First-principles data

Formula, Method, Remark, Result
amorphous Sn8Ge41As20Te31 (at.%), r2SCAN+rVV10, a learned potential made the glass, mass per unit volume 5.488 g/cc; E-modulus 35.4 GPa; average coordination number 3.21; average distance between bonded atoms 2.638 Å; ΔE_form 0.0640 eV per atom
"amorphous ZrO2–SiO2 (64 mol% ZrO2, 36 mol% SiO2)", r2SCAN+rVV10, a learned potential made the glass, mass per unit volume 4.367 g/cc; E-modulus 112 GPa; cation coordination number (mean) 5.51; average distance between bonded atoms 2.002 Å; ΔE_form -3.38 eV per atom
amorphous (SiO2)0.71(BaO)0.29, r2SCAN with HSE06's shift, a learned potential made the glass, calculated E_g (Tauc) 6.21 eV; refractive index at 633 nm 1.600
amorphous As48Sb11.5Se40.5, a learned potential, -, density (d) 4.588 g/cc; atomic density (N) 33.71 atoms/nm³; average coordination number 2.629
amorphous Ge39Se61 (at.%), r2SCAN with HSE06's shift, "a learned potential made the glass; this method failed a lab check: Tauc gap, between like materials", calculated E_g (Tauc) 1.31 eV
amorphous (La2O3)0.32(SiO2)0.639(Ta2O5)0.041, a learned potential, -, density (d) 4.756 g/cc; atomic density (N) 67.79 atoms/nm³; mean coordination number (CN) of cations 5.694
amorphous Ge41As28Te15Se16 (at.%), r2SCAN with HSE06's shift, "a learned potential made the glass; this method failed a lab check: Tauc gap, between like materials", calculated E_g (Tauc) 0.460 eV
amorphous Si oxynitride with 15% N, a learned potential, -, density (d) 2.381 g/cc; atomic density (N) 71.58 atoms/nm³; mean coordination number (CN) of cations 3.996